tetragonal spinel CoV<sub>2</sub>O<sub>4</sub> | r²SCAN+U | density ρ 4.99 g/cc | decomposition energy ΔE<sub>d</sub> (compound minus competing phases) -51 meV atom⁻¹ [experimental value: CoV2O4 (Fd-3m): density = 4950 kg/m³, or 4.95 g/cm³]
cubic Sc<sub>4</sub>Rh<sub>7</sub>Si<sub>6</sub> (No. 229) | r²SCAN | density ρ 6.93 g/cc | decomposition energy ΔE<sub>d</sub> (compound minus competing phases) -21 meV atom⁻¹ | E<sub>coh</sub> 5.95 eV/atom | total density of states (TDOS) at E<sub>F</sub> 0.47 per eV per atom
orthorhombic YMnFeO<sub>4</sub> (No. 74) | r²SCAN | density ρ 4.99 g/cc | decomposition energy ΔE<sub>d</sub> (compound minus competing phases) 132 meV atom⁻¹ | E<sub>coh</sub> 5.78 eV/atom
tetragonal U<sub>2</sub>SnN<sub>2</sub> (No. 139) | r²SCAN | density ρ 10.70 g/cc | decomposition energy ΔE<sub>d</sub> (compound minus competing phases) -58 meV atom⁻¹ | E<sub>coh</sub> 6.07 eV/atom | total density of states (TDOS) at E<sub>F</sub> 0.90 per eV per atom
rhombohedral Sr<sub>4</sub>Be<sub>3</sub>Ge<sub>3</sub>F<sub>2</sub> (No. 160) | r²SCAN | density ρ 4.26 g/cc | decomposition energy ΔE<sub>d</sub> (compound minus competing phases) 48 meV atom⁻¹ | E<sub>coh</sub> 4.04 eV/atom | total density of states (TDOS) at E<sub>F</sub> 0.17 per eV per atom
tetragonal Rb<sub>9</sub>Mn<sub>2</sub>Se<sub>4</sub>Cl<sub>5</sub> (No. 139) | r²SCAN+rVV10 | density ρ 3.28 g/cc | decomposition energy ΔE<sub>d</sub> (compound minus competing phases) 41 meV atom⁻¹ | E<sub>coh</sub> 3.33 eV/atom
rhombohedral ZrCl (No. 166) | r²SCAN+rVV10 | density ρ 4.66 g/cc | decomposition energy ΔE<sub>d</sub> (compound minus competing phases) -57 meV atom⁻¹ | E<sub>coh</sub> 5.23 eV/atom | total density of states (TDOS) at E<sub>F</sub> 0.23 per eV per atom
hexagonal EuCuP (No. 194) | r²SCAN | density ρ 7.03 g/cc | decomposition energy ΔE<sub>d</sub> (compound minus competing phases) -106 meV atom⁻¹ | E<sub>coh</sub> 4.18 eV/atom | total density of states (TDOS) at E<sub>F</sub> 0.42 per eV per atom